According to DFT-PBEsol, UNi2As2(1 0 0) surface (space group P4/nmm, tetragonal) (4.1 Å film) has an average nearest-neighbor distance of 2.426 Å, a film thickness (nucleus to nucleus) of 2.839 Å and a shortest interatomic distance of 2.363 Å. At the DFT-r2SCAN level, the (11-20) surface of Y2PTe (space group P63/mmc) (10.1 Å film) shows an average nearest-neighbor distance of 2.808 Å, a film thickness (nucleus to nucleus) of 8.774 Å and a shortest interatomic distance of 2.684 Å. At the DFT-HSE06 level, the (001) surface of KFeCl4 (space group P21/c) (4.9 Å film) shows an average nearest-neighbor distance of 2.383 Å, a film thickness (nucleus to nucleus) of 3.862 Å and a shortest interatomic distance of 2.190 Å. According to DFT-HSE06, CsCNSe(1 0 0) surface (space group Pnma, orthorhombic) (12.1 Å film) has an average nearest-neighbor distance of 1.834 Å, a film thickness (nucleus to nucleus) of 11.99 Å and a shortest interatomic distance of 1.173 Å.